First-principles data

fluorine substituting for oxygen in amorphous indium gallium zinc oxide (In:Ga:Zn = 3:1:1), at an O site originally bonded to Zn at 1.96 Å, Zn at 2.06 Å, In at 2.08 Å, Zn at 2.14 Å by r2SCAN meta-GGA (remark: a learned potential made the glass; not checked against measurements; one site in one model; the ion has left its site, so it's more like an interstitial near a neutral vacancy; in a larger cell the conduction band may take its electrons) → transition level (−/+) below Ec -0.97 eV
trigonal YAl2Si2 (space group P-3m1), r2SCAN structure by PBEsol + Boltzmann transport with a constant mean free path (remark: the same calculation in r2SCAN missed its lab check; so anisotropic that a polycrystal's value can lie far from the mean) → ordinary low-field Hall coefficient RH for B ∥ a at 295 K (negative for electrons) -7.22 ×10⁻¹⁰ m³/C, low-field ordinary Hall coeff. (295 K, B ∥ c, n-type negative) -2.05 ×10⁻¹⁰ m³/C, ordinary RH at 295 K (low-field limit, directional average, negative if electron-like) -5.50 ×10⁻¹⁰ m³/C
AlN, layered hexagonal, buckling suppressed by constraint, Lu dopant on 8.33% of cation sites, clamped to the wurtzite phase's (0001) plane at +1% biaxial strain, one quasi-random Al44Lu4N48 cell by r2SCAN meta-GGA (remark: not checked against measurements) → energy difference from the wurtzite film, E − E_film(wurtzite) 335.0 meV per formula unit
Rh(111) (clean surface), Cl atom (in ClMoO2; bonded to Mo) of the adsorbed product of the step MoO2Cl2 → MoO2Cl* + Cl*, coverage 1.01 per nm² by r²SCAN ΔSCF on r²SCAN+rVV10 geometries (remark: not checked against measurements; the product may have lower forms) → BE(Cl 2p3/2) + Φ(adsorbate-free surface) − BE(Cl 2p3/2, Cl bonded to Mo in MoO2Cl2 gas) -3.00 eV, Cl 2p3/2 BE shift, initial-state part (adsorbate-free surface WF added, reference: Cl bonded to Mo in gas-phase MoO2Cl2) -0.70 eV, Cl 2p3/2 BE shift due to final-state effects, referenced to Cl bound to Mo in MoO2Cl2 vapor (WF of the adsorbate-free surface added to the BE) -2.30 eV
free-standing (110) slab of tetragonal (P42/nmc) HfO2 with 6 cation layers, indexed on a 3.6 × 3.6 × 5.2 Å cell, with 2 HCl taken up on each face per 26 Å² cell by r²SCAN+rVV10 (remark: not checked against measurements; it may have no barrier to the lower form; only metastable) → average cation Bader charge in cation layer 1 from the surface (averaged over both surfaces) 2.62 e, average cation Bader charge in cation layer 2 from the surface (averaged over both surfaces) 2.68 e, average cation Bader charge in cation layer 3 from the surface (averaged over both surfaces) 2.67 e
free-standing single layer of 1T-HfS2 with one adsorbed copper atom by r²SCAN+rVV10 (remark: a shallow level, mostly set by the cell's size; depends on the cell's size; such values missed their lab check) → donor level (0/+) above Ev 1.37 eV, donor level (0/+) below Ec 0.26 eV, (+1/0) charge transition level relative to the vacuum level -5.34 eV
gaseous La(iPr-fmd), name: (N,N'-diisopropylformamidinato)lanthanum by ωB97M-V//ωB97X-D3(BJ) (remark: a ground state's spin is unsure) → La 6s contribution to the orbital from which the electron is removed in vertical ionisation 75 %, La 5d contribution to the orbital from which the electron is removed in vertical ionisation 18 %, residual weight of the vertically ionized orbital after projecting out the occupied free-atom shells 7 %, root-mean-square radius of the orbital emptied on vertical ionisation 2.5 angstrom
amorphous In-Ga-Zn oxide (In:Ga:Zn = 1:1:2), Zn atom (with a share of the trapped electrons; neighbours O at 1.95, 2.03 and 2.03 Å; nearest metal Zn at 2.40 Å; 1.72 Å from the defect) at an O vacancy (charge 0; the missing O was bonded to 1 In, 1 Ga and 2 Zn; nearest metals Zn at 1.6 Å, Zn at 1.7 Å, In at 2.1 Å, Ga at 2.9 Å and Ga at 3.7 Å) by r2SCAN meta-GGA (remark: a learned potential made the glass; includes a lasting rearrangement of the glass) → sphere-projected s population difference for the same atom (defective minus defect-free) 0.05
amorphous InGaZnO4, O atom (of a hydroxyl; neighbours Ga at 1.95 Å (which has 4 O), Ga at 2.07 Å (5 O), In at 2.53 Å (6 O); H at 0.981 Å; 0.98 Å from the defect) at interstitial H (charge -1; as a hydroxyl; nearest metals Ga at 2.5 Å, Ga at 2.5 Å, Zn at 2.6 Å, Zn at 3.0 Å and In at 3.3 Å) by r2SCAN meta-GGA (remark: not checked against measurements; a learned potential made the glass; it may ionize in a larger cell; metals trap two of the electrons, and in HSE06 such forms are almost never as stable as charge +1; includes a lasting rearrangement of the glass; without the cell's charged background, about 0.2 eV higher per unit of positive charge; with the core hole its sign may differ) → ΔEB(O 1s, initial state) with respect to the pristine-film O average 0.84 eV, initial-state O 1s core-level binding energy shift relative to the same atom in the defect-free structure 0.56 eV
a-SiO2 slab with 4.1 surface OH per nm², reaction O-H* + MoCl5 → O-MoCl4* + HCl at a full inhibitor layer of butanoic acid (bound by nPrCOOH + OH* → C4H7O2* + H2O; 3.4 per nm²), 1.45 nm² cell, gas at 10 Pa by transition-state theory on HSE06-D3(BJ)//r²SCAN+rVV10 (remark: not checked against measurements; an unconfirmed saddle; one patch of a glass that a learned potential made; the slab has a lower form; with estimated vibrations) → lg(k/s⁻¹) for the reaction starting from the adsorbed state, 400 °C -9.1
orthorhombic Pt3Sb2 (space group Ibam), r2SCAN structure, axes c < a < b by HSE06 + Boltzmann transport with a constant mean free path (remark: not checked against measurements) → [ρ(B) − ρ(0)]/ρ(0) (orbital, B ⊥ J, mean of three axes, Bλ = 100 T nm) 2.4 %, [ρ(B) − ρ(0)]/ρ(0) (orbital, B ⊥ J, mean of three axes, Bλ = 1000 T nm) 65 %, three-axis-averaged longitudinal orbital magnetoresistance at Bλ = 100 T·nm 0.88 %, three-axis-averaged longitudinal orbital magnetoresistance at Bλ = 1000 T·nm 17 %
gas-phase reaction MnCp(CO)2(PF3) → MnCp(CO)(PF3) + CO by ωB97M-V//PBE0-D3(BJ) (remark: this method missed its lab check; unsure, as CCSD(T) disagrees; a ground state's spin is unsure) → reaction enthalpy for bond cleavage at 298 K 188.2 kJ/mol, reaction Gibbs free energy at 298 K and 1 bar 134 kJ/mol, reaction Gibbs free energy at 500 K and 1 bar 97 kJ/mol, reaction Gibbs free energy at 700 K and 1 bar 61 kJ/mol